First-principles data

Compound & Case & Theory & Remark & W 4f7/2 core-level binding energy (CLBE, Fermi-level reference, aligned to one measured peak) [eV] & ΔE$_{B}$(W 4f7/2) relative to the substrate line [eV] \\
\hline
W(110)-(2×1)-O (θ = 1/2, 3-fold hollow sites) & surface W atom (bonded to O and 10 W, and to O of the adsorbate; 1.2 Å below the adsorbate-free surface's top heavy atom; one of 2 alike) beside reacted HCOOH (split into CH2O (on W) and O (on W)), at a coverage of 0.88/nm² & RPBE ΔSCF on r2SCAN+rVV10 geometries & its lab check passed, but had no case like this; other products may be lower & 31.67 & 0.28 \\